Simulation summary

Compound & Case & Functional & Remark & Lower limit of log10 of the uptake rate on Co(0001) over that on SiO2 (150 °C) & Upper limit of log10 of the uptake rate on Co(0001) over that on SiO2 (150 °C) \\
\hline
clean Co(0001) vs. amorphous SiO2 with 4.1 OH/nm² & initial uptake of (2,4-dimethylpentadienyl)(ethylcyclopentadienyl)ruthenium with no inhibitor, precursor gas at 10 Pa & transition-state theory on r2SCAN+rVV10 (no better than guessing on published processes) & this method missed its lab check on sticking probabilities; first steps on ideal surfaces, not a film's selectivity; one patch of a glass that a learned potential made; the limits are for a further step that takes 1 s or no time; the slab has a lower form; this approach missed its lab check on selectivity; uptake on SiO2 is rough & 0.0 & 7.8 \\